Calculated properties

Calculations on the (100) surface of B11 TiAu in P4/nmm (8.3 Å film) with hybrid DFT (HSE06) yield a WF of 3.69 eV.
Calculations on a ruthenium-on-cobalt substitution in Co2FeSi in No. 225 (site fraction 1/16) with HSEsol (remark: doubtful) yield a total spin moment per cell of 47 μ_B.
Calculations on a silicon-on-antimony substitution in Au2Sb in No. 194 (site fraction 1/8) with rMS-RPBEl (remark: doubtful: it includes the strain energy of another functional's geometry) yield a substitution energy E_sub of 0.41 eV.
With DFT-PBEsol, we obtain for a strontium-on-rubidium substitution (8-fold site) in Rb2HgGeSe4 in No. 82 (site fraction 1/8) a lattice parameter a of 7.811 Å, a c of 8.269 Å, a ⟨d⟩ from the doped site to its 8 NNs of 3.409 Å and a relative variation of the volume per atom of -0.260 %.
With SCAN+rVV10, we obtain for the (010) surface of BaPt2InSn in P21/m (9.3 Å film) a WF of 3.66 eV.
With DFT (r2SCAN), we obtain for the (010) surface of Sc2Zr2O7 in C2/m (13.3 Å film) a surface energy of 1.17 J/m2.
With hybrid DFT (HSE06), we obtain for Zn substituting for Cu in MnCo2CuN in P2/m (1 in 6) (remark: doubtful) a substitution energy E_sub of -0.03 eV.
Calculations on Cd4ZnS5 in No. 44 with hybrid DFT (HSE06) yield a computed VBM–CBM gap of 2.26 eV.
Calculations on a neutral Ga vacancy (site 3 of 3) in Sr2IrPt3Ga4 in P-4m2 (30-atom cell) with DFT-PBEsol (remark: doubtful: it relaxed to a cell whose proportions differ from the given one's by over 8%) yield a density of states N(E) averaged over approximately E_F ± 0.4 eV of 0.396 states/eV per atom.
With HSE06+D3(BJ), we obtain for an arsenic-on-selenium substitution (site 2 of 3) in HfZrSSe3 in No. 10 (site fraction 1/12) a computed maximum bandgap in the neighbourhood of the Fermi energy of 0.469 eV and a computed HOMO-LUMO gap of 0.000 eV.
With DFT (r2SCAN), we obtain for Sr3In3Sn2GeH3 in No. 146 an E_f of -0.49 eV atom⁻¹.
With DFT (r2SCAN), we obtain for Lu substituting for Ti in L12 TiIr3 in Pm-3m (1 in 8) a lattice parameter a of 3.876 Å, a ⟨d⟩ from the doped site to its 12 NNs of 2.806 Å and a relative variation of the volume per atom of 1.405 %.
Calculations on NiGe4 in No. 125 with hybrid DFT (HSE06) yield a computed VBM–CBM gap of 0.00 eV.
With DFT (r2SCAN), we obtain for a neutral calcium vacancy in Ca2BiTaO6 in No. 148 (30-atom supercell, referenced to the pure elements) a defect formation energy of 7.25 eV.
With DFT (r2SCAN), we obtain for a rhenium-on-germanium substitution in MnGaGe in No. 129 (site fraction 1/8) a substitution energy E_sub of 1.22 eV.
With optB88-vdW, we obtain for a calcium-on-iridium substitution in IrGe4 in No. 152 (site fraction 1/6) a density of states N(E) averaged over approximately E_F ± 0.4 eV of 0.318 states/eV per atom.
Calculations on a lead-on-indium substitution in Y6PtIn2 in No. 189 (site fraction 1/6) with DFT (r2SCAN) yield a density of states N(E) averaged over approximately E_F ± 0.4 eV of 1.212 states/eV per atom.
Calculations on the (010) surface plane of Pb4SnS3Se2 in No. 8 (film 6.3 angstroms in thickness) with hybrid DFT (HSE06) yield a surface energy of 0.39 J/m2.
Calculations on the (11-20) surface plane of MnPbTeO6 in No. 149 (film 10.2 angstroms in thickness) with WC (remark: not the ground state; doubtful: it includes the strain energy of another functional's geometry) yield a surface energy of 1.16 J/m2.
Calculations on the (10-10) surface plane of MgScNi in No. 189 (film 6.1 angstroms in thickness) with r²SCAN+rVV10 yield a density of states N(E) averaged over approximately E_F ± 0.2 eV of 0.820 states/eV per atom.
Calculations on a neutral As interstitial in In7P3As4 in Imm2 (28-atom cell, from the pure elements) with r²SCAN+rVV10 yield a defect formation energy of 2.84 eV.
Calculations on a neutral antimony vacancy (site 2 of 3) in Ca2Ni3AgSb4 in No. 115 (supercell size: 30 atoms) with DFT-PBEsol yield a density of states N(E) averaged over approximately E_F ± 0.4 eV of 0.525 states/eV per atom.
Calculations on a neutral Mg vacancy (next to 8 Mg, 5 Pt and 2 Zr) in Mg3ZrPt2 in Pmc21 (24-atom cell) with DFT (r2SCAN) yield a density of states N(E) averaged over approximately E_F ± 0.4 eV of 0.503 states/eV per atom.
Calculations on the (10-10) surface plane of La3In2Ge in No. 164 (film 18.6 angstroms in thickness) with DFT-PBEsol yield a WF of 3.12 eV.